First-principles data

Na3 P1 Se4 in P-421c was studied in MACE-MPA-0+D3(BJ) (machine-learned potential), where its formation energy from the elements equals -0.8 eV atom⁻¹.
The (010) face of Cr1 Ni1 Te2 in Imm2 (11.4 Å film) was studied in PBE, where its work function equals 4.5 eV.
Within PBEsol, a neutral Mo vacancy (site 2 of 2) in δ-MoN in P63mc (32-atom cell) is found to have an average displacement of first-nearest-neighbor atoms away from the defect site of -0.001 Å and a maximum change in position of a host atom of 0.121 Å.
Br1 K2 P1 Pb1 in Cmmm was studied in SevenNet-l3i5 (machine-learned potential) (remark: doubtful: it relaxed to a cell whose proportions differ from the given one's by over 8%), where its maximum phonon frequency at Γ (simulation cell) equals 227.9 cm⁻¹.
Within PBE, Al2TaNbO8 in Cm is found to have a formation energy from the elements of -2.7 eV atom⁻¹.
Within PBEsol, BeCd2Te3 in Imm2 is found to have a length of lattice vector a of 4.329 Å, a unit-cell parameter b of 13.07 Å, a length of lattice vector c of 6.269 Å, a density of 5.773 g/cm³, an average nearest-neighbor distance of 2.560 Å and a mean interatomic distance between cadmium and its 4 nearest neighbouring atoms of 2.797 Å.
Within LDA, an atomically thin sheet of C1 Te2 Ti2 in I4/mmm (3 layers) is found to have an energy of cleavage of 0.3 J/m^2.
Within LDA, C8 N1 Si9 in Cm (middle pair) (remark: doubtful) is found to have a pair binding energy (negative = bound) of 0.020 eV.
A neutral Hg-on-Zn antisite in HgZnS2 in P3m1 (36-atom cell, from the pure elements) was studied in PBE, where its ΔEf equals 1.2 eV.
Lu2 Nb1 O8 Ta1 in I-4m2 was studied in r2SCAN, where its electron band mass equals 1.05 m0.
TiAlO3 in R3c was studied in PBE, where its volume per atom equals 10 Å³ per atom.
The Br_Se defect in a sheet of Se2 V1 (4.17% Br) was studied in PBE, where its electronic density of states near the Fermi level (within about 0.4 eV) equals 0.601 states/eV per atom, its spin polarization ratio near the Fermi energy equals 9.08 % and its cell spin magnetic moment equals 7.267 μB.
Within PBEsol, the (111) face of Cu (8.4 Å film) is found to have an electronic density of states near the Fermi level (within about 0.2 eV) of 0.316 states/eV per atom.
Within PBE, the (11-20) face of C1 Ge1 Si2 in P3m1 (6.9 Å film) is found to have a surface formation energy of 0.3 J/m^2.
The (10-10) face of wurtzite SiC (13.3 Å film, hydrogen-capped) was studied in PBEsol, where its E_vac − E_CBM equals 2.5 eV.
Within LDA, the As_Sb defect (7-fold site) in Ir3Ge7-type Mo3Sb7 (1 in 28) (remark: doubtful) is found to have an electronic density of states near the Fermi level (within about 0.4 eV) of 0.700 states/eV per atom.